Computed values

When Mo4Ir in I4/m is calculated with MS1, the average DOS within approximately ±0.2 eV of the Fermi level is 1.061 states/eV per atom. When Ni2YbAs2 in I4/mmm (+2% biaxial strain in the (100) plane) is calculated with MS-B86bl, the average DOS within approximately ±0.2 eV of the Fermi level is 0.483 states/eV per atom, the E_strain is 8.238 meV atom⁻¹ and the average in-plane normal stress (+ tensile, − compressive) is 3.865 GPa. We ran PBEsol+SOC on L10 RhV and found that its average DOS within approximately ±0.2 eV of the Fermi level is 1.080 states/eV per atom. We ran optPBE-vdW on Al2V2FeMn3 in Fmmm (remark: doubtful) and found that its average DOS within approximately ±0.2 eV of the Fermi level is 0.739 states/eV per atom, its spin polarisation near the Fermi level is -82.03 % and its largest local spin magnetic moment μ_spin is 1.343 μ_B. We ran r²SCAN on cubic perovskite CuLaO3 (at 4 GPa) and found that its average DOS within approximately ±0.2 eV of the Fermi level is 0.214 states/eV per atom. We ran PBEsol on Fe7Al in I4/mmm and found that its average DOS within approximately ±0.2 eV of the Fermi level is 1.093 states/eV per atom, its spin polarisation near the Fermi level is 12.51 %, its largest local spin magnetic moment μ_spin is 2.226 μ_B, its magnetocrystalline anisotropy per atom (positive favours an easy axis over an easy plane) is -0.021 meV atom⁻¹, its volumetric magnetocrystalline anisotropy Kmc (positive for easy axis, negative for easy plane) is -0.304 MJ/m³ and its μ_orb of the most magnetic element is 0.049 μ_B. When CrHf3N4 in R-3m is calculated with r²SCAN, the average DOS within approximately ±0.2 eV of the Fermi level is 0.247 states/eV per atom, the spin polarisation near the Fermi level is -22.20 % and the largest local spin magnetic moment μ_spin is 2.227 μ_B. We ran vdW-DF-cx on PtBa2NaO6 in P4/mmm and found that its average DOS within approximately ±0.2 eV of the Fermi level is 1.228 states/eV per atom. When V4Cr in R-3m (-1% uniaxial strain along [0001]) is calculated with BEEF-vdW, the average DOS within approximately ±0.2 eV of the Fermi level is 1.495 states/eV per atom, the E_strain is 0.599 meV atom⁻¹ and the stress along the uniaxial loading direction (positive for tension) is -1.123 GPa. We ran PBEsol on CoMo in Pm-3m (on the lattice of TiCo) and found that its average DOS within approximately ±0.2 eV of the Fermi level is 1.795 states/eV per atom, its Fermi-surface average of vF is 2.981 10⁵ m/s, its spin polarisation near the Fermi level is -35.51 %, its elastic modulus C11 is 158.9 GPa, its elastic modulus C12 is 338.2 GPa and its elastic modulus C44 is 116.2 GPa. We ran HSE06 on ordered In0.75Ga0.25P in R-3m (at 6 GPa) (remark: doubtful) and found that its average DOS within approximately ±0.2 eV of the Fermi level is 0.339 states/eV per atom. When Mn3VRh4 in Im-3m is calculated with r²SCAN, the average DOS within approximately ±0.2 eV of the Fermi level is 0.507 states/eV per atom, the spin polarisation near the Fermi level is 66.23 %, the G_VRH is 89.23 GPa, the Young's modulus (Voigt–Reuss–Hill average) is 226.2 GPa, the largest local spin magnetic moment μ_spin is 3.946 μ_B and the Poisson's ratio (Voigt–Reuss–Hill average) is 0.268. When BiBa3O in Pm-3m is calculated with vdW-DF3-opt1, the average DOS within approximately ±0.2 eV of the Fermi level is 0.524 states/eV per atom. When Al5Co3Ti in Imm2 is calculated with WC, the average DOS within approximately ±0.2 eV of the Fermi level is 0.566 states/eV per atom. We ran r2SCAN+rVV10 on Pt2YGe2 in P4/nmm and found that its average DOS within approximately ±0.2 eV of the Fermi level is 0.483 states/eV per atom. When PdErAs2 in P4/nmm is calculated with HISS (remark: not the ground state), the average DOS within approximately ±0.2 eV of the Fermi level is 0.931 states/eV per atom, the spin polarisation near the Fermi level is -50.96 % and the largest local spin magnetic moment μ_spin is 2.453 μ_B.